| crystal | symmetry | theory | remark | Curie–Weiss temperature [K] |
|---|---|---|---|---|
| La21Fe8C12Bi7 | No. 225 | DFT (r2SCAN) | With all its spins parallel, the crystal lies 53 meV per spin above this order in r2SCAN, which is far less than in the model. So its spins don't follow the model, and none of these values can be relied on | -604 |